We ran DFT-r2SCAN on SrAs2P in C2/m and found that its density is 4.56 g/cm³, its energy above competing phases is 11 meV/atom and its cohesive energy is 3.47 eV/atom.

When La3Cu4Si4 in Immm is calculated with DFT-r2SCAN, the density is 6.09 g/cm³, the energy above competing phases is -6 meV/atom, the cohesive energy is 4.84 eV/atom and the states at Fermi level is 0.39 per eV per atom.

When HgNb6Te8 in P-3 is calculated with DFT-r2SCAN, the density is 7.93 g/cm³, the energy above competing phases is 3 meV/atom, the cohesive energy is 4.33 eV/atom and the states at Fermi level is 0.42 per eV per atom.

We ran DFT-r2SCAN on α-ThSi2-type LaSi2 in I4_1/amd and found that its density is 4.94 g/cm³, its energy above competing phases is -13 meV/atom, its cohesive energy is 5.13 eV/atom and its states at Fermi level is 0.44 per eV per atom. Experimentally, LaSi2 (I41/amd) has a density of 5 g/cm³ (tetragonal, ThSi2 type).

When Nb2SnC MAX phase in P63/mmc is calculated with DFT-r2SCAN, the density is 8.26 g/cm³, the energy above competing phases is -34 meV/atom, the cohesive energy is 6.40 eV/atom and the states at Fermi level is 0.41 per eV per atom. In the lab, it shows a density of 8.4 g/cm³.

We ran DFT-r2SCAN on ZrCoZn in Imma and found that its density is 7.80 g/cm³, its energy above competing phases is 75 meV/atom, its cohesive energy is 4.20 eV/atom and its states at Fermi level is 0.66 per eV per atom.

We ran DFT-r2SCAN on ScTi2N2 in Immm and found that its density is 4.54 g/cm³, its energy above competing phases is 49 meV/atom, its cohesive energy is 6.29 eV/atom and its states at Fermi level is 0.51 per eV per atom.

When BaCuScTe3 in Cmcm is calculated with DFT-r2SCAN, the density is 5.88 g/cm³, the energy above competing phases is -23 meV/atom and the cohesive energy is 4.16 eV/atom.

When D022 Pd3In is calculated with DFT-r2SCAN, the density is 11.27 g/cm³, the energy above competing phases is 6 meV/atom, the cohesive energy is 4.17 eV/atom and the states at Fermi level is 0.34 per eV per atom.

We ran DFT-r2SCAN on HfTa3Si2 in Fmm2 and found that its density is 13.04 g/cm³, its energy above competing phases is 34 meV/atom, its cohesive energy is 7.22 eV/atom and its states at Fermi level is 0.54 per eV per atom.

When FeCo3Al2 in P4/mmm is calculated with DFT-r2SCAN, the density is 6.95 g/cm³, the energy above competing phases is 22 meV/atom, the cohesive energy is 4.76 eV/atom and the states at Fermi level is 0.22 per eV per atom.

We ran DFT-r2SCAN on Sr3PdBi2 in Pnma and found that its density is 6.47 g/cm³, its energy above competing phases is -19 meV/atom and its cohesive energy is 3.35 eV/atom.

When BaTa2Nb2O6 in P4/mmm is calculated with DFT-r2SCAN, the density is 9.05 g/cm³, the energy above competing phases is 10 meV/atom, the cohesive energy is 7.03 eV/atom and the states at Fermi level is 0.18 per eV per atom.

We ran r²SCAN+rVV10 on Ga3AlP4 in I-42m and found that its density is 3.70 g/cm³, its energy above competing phases is 3 meV/atom and its cohesive energy is 3.94 eV/atom.

When CoIn3 in P42/mnm is calculated with DFT-r2SCAN, the density is 8.17 g/cm³, the cohesive energy is 2.99 eV/atom and the states at Fermi level is 0.23 per eV per atom.

We ran DFT-r2SCAN on Sc4AlN3 in P6_3/mmc and found that its density is 3.76 g/cm³, its energy above competing phases is 38 meV/atom, its cohesive energy is 5.99 eV/atom and its states at Fermi level is 0.25 per eV per atom.

When GdZnSbO in P4/nmm is calculated with DFT-r2SCAN, the density is 7.53 g/cm³, the energy above competing phases is -11 meV/atom and the cohesive energy is 4.56 eV/atom.

When Sc4PdPt2 in I4/mmm is calculated with DFT-PBEsol, the density is 8.78 g/cm³, the energy above competing phases is 88 meV/atom and the states at Fermi level is 0.67 per eV per atom.

When Ag3Al in Pm-3m is calculated with DFT-r2SCAN, the density is 8.74 g/cm³, the energy above competing phases is 42 meV/atom, the cohesive energy is 3.07 eV/atom and the states at Fermi level is 0.28 per eV per atom. Measurements on Ag3Al (Mn type (cP20), P4332) find a density of 8.7 g/cm³.

We ran DFT-r2SCAN on KHf2(PO4)3 in R-3c and found that its density is 4.30 g/cm³, its energy above competing phases is -47 meV/atom and its cohesive energy is 6.21 eV/atom. Experiment gives it a density of 4.39 g/cm³ (single crystal, X-ray density, X-ray diffraction).

When Rh4Ir5 in I4/mmm is calculated with DFT-r2SCAN, the density is 18.13 g/cm³, the energy above competing phases is -1 meV/atom, the cohesive energy is 6.40 eV/atom and the states at Fermi level is 0.94 per eV per atom.

We ran DFT-r2SCAN on Sc11Ir4 in Fm-3m and found that its density is 7.05 g/cm³, its energy above competing phases is -47 meV/atom, its cohesive energy is 5.60 eV/atom and its states at Fermi level is 0.85 per eV per atom.

When Fe3C-type Pt3Si is calculated with DFT-r2SCAN, the density is 17.17 g/cm³, the energy above competing phases is 72 meV/atom, the cohesive energy is 5.96 eV/atom and the states at Fermi level is 0.23 per eV per atom. In the lab, it shows a density of 17.19 g/cm³ (β, CFe3 type).

We ran DFT-r2SCAN on delta′-LiAl3 and found that its density is 2.28 g/cm³, its energy above competing phases is 12 meV/atom, its cohesive energy is 3.17 eV/atom and its states at Fermi level is 0.30 per eV per atom.

When YCu2Al5 in Immm is calculated with DFT-r2SCAN, the density is 4.37 g/cm³, the energy above competing phases is 12 meV/atom, the cohesive energy is 4.11 eV/atom and the states at Fermi level is 0.27 per eV per atom.

We ran DFT-r2SCAN on Hf5Sn4 in P6_3/mcm and found that its density is 11.69 g/cm³, its energy above competing phases is -31 meV/atom, its cohesive energy is 5.42 eV/atom and its states at Fermi level is 0.41 per eV per atom.

We ran DFT-r2SCAN on Ni6InTe2 in I4mm and found that its density is 8.81 g/cm³, its energy above competing phases is 38 meV/atom, its cohesive energy is 3.99 eV/atom and its states at Fermi level is 0.53 per eV per atom.

When Fe4Si in I4/m is calculated with DFT-r2SCAN, the density is 7.19 g/cm³, the energy above competing phases is 61 meV/atom, the cohesive energy is 4.79 eV/atom and the states at Fermi level is 0.47 per eV per atom.

When ordered Cd0.2Zn0.8S in P3m1 is calculated with DFT-r2SCAN, the density is 4.29 g/cm³, the energy above competing phases is 23 meV/atom and the cohesive energy is 3.08 eV/atom.

We ran r²SCAN+rVV10 on B2AsP in I-42d and found that its density is 4.21 g/cm³, its energy above competing phases is 9 meV/atom and its cohesive energy is 5.11 eV/atom.

We ran DFT-r2SCAN on Fe5CoGa2 in R3m and found that its density is 8.29 g/cm³, its energy above competing phases is 61 meV/atom, its cohesive energy is 4.31 eV/atom and its states at Fermi level is 0.67 per eV per atom.

When Zn2SiO4-II is calculated with DFT-r2SCAN, the density is 4.67 g/cm³, the energy above competing phases is 16 meV/atom and the cohesive energy is 4.96 eV/atom. In experiments on Zn2SiO4 (willemite, R-3), the density is 4 g/cm³.